Calculated properties

PaSeBr2 in P21/m by r2SCAN+rVV10 shifted to the HSE06 gap -> calculated absorption onset energy minus bandgap 0.06 eV, direct optical absorption onset E_onset at 10 μm⁻¹ 4.61 eV, α_dir(589 nm) 0.00 per μm, ideal solar cell efficiency for a 0.5 μm thick absorber with direct absorption only 9.2 %
Ga4Pd2RhY in R-3m by r2SCAN -> V_zz(Y) 2.36 ×10²¹ V/m², η of the EFG at Y 0.00, V_zz(Pd) -1.19 ×10²¹ V/m², η of the EFG at Pd 0.00, absolute value of eQV_zz/h at the palladium nucleus 19.0 MHz, highest nuclear quadrupole resonance frequency of palladium 5.71 MHz
CoFe3Si4 in R3 by r2SCAN -> volume per atom 10.8 A^3/atom
Y8RuPd2 in C2/m by r2SCAN -> formation energy per atom -0.40 eV per atom
Sr3Ac2UP6 in C2/m by r2SCAN+rVV10 -> average Bader charge of Sr 1.44 e, average Bader charge of Ac 1.85 e, average Bader charge of U 1.86 e, average Bader charge of P -1.65 e
AgNiO4 in P-1 by r2SCAN+U -> C45 3.7 GPa, C46 -6.5 GPa, C56 -7.6 GPa
PtRhFe2 in P4/mmm by r2SCAN -> ρλ along the worst axis 19.7 ×10⁻¹⁶ Ω m²
CrLuO2 in P2/c by r2SCAN+U -> energy above the hull (EAH) 236 meV/atom, ρ_calc 7.14 g/cm³